Computed values

We ran DFT-PBEsol on Cd2HgSSe2 in Cmc21 and found that its shear modulus (Hill average) is 15.24 GPa, its Young's modulus (Hill average) is 41.81 GPa, its Poisson's ratio (Hill average) is 0.372, its longitudinal speed of sound in a polycrystal is 3.451 km/s and its transverse speed of sound in a polycrystal is 1.559 km/s.

We ran DFT-HSE06 on a neutral native nitrogen interstitial (N_i) in TaWMo2N4 in C2, no. 5 (24 atoms per supercell) and found that its density of states within about 0.4 eV of the Fermi level is 0.297 states/eV per atom.

We ran DFT-PBEsol on the (010) face of Fe4Co3PtNi2 in Amm2, no. 38 (d_slab = 3.6 Å) and found that its net moment is 1.90 μB per atom.

When a (010) film of Ti3Ir2NiIn2Al (about 13 Å thick, orientation given in the ordered crystal's axes, with lead in place of the outermost indium) is calculated with DFT-HSE06, the work function is 4.34 eV.

We ran SOGGA on tungsten incorporated on the zirconium sublattice (WZr) (15-fold site) in Zr3AlN in Cmcm, no. 63 (1/18 substitution) and found that its density of states within about 0.4 eV of the Fermi level is 0.559 states/eV per atom.

When zinc incorporated on the gallium sublattice (ZnGa) (next to 4 Cu, 4 Ga and 2 Pd) in Pd2Cu3Ga8 in Cmmm, no. 65 (1/16 substitution) is calculated with DFT-HSE06, the density of states within about 0.4 eV of the Fermi level is 0.266 states/eV per atom.

When Mo substituting for Ta in ScGe2TaO8 in I-4 (1 in 4) is calculated with DFT-HSE06, the substitution energy is 4.54 eV.

We ran DFT-PBEsol on the (100) face of RhCo2Ni in I4/mmm, no. 139 (d_slab = 5.4 Å) and found that its surface energy is 2.80 J/m².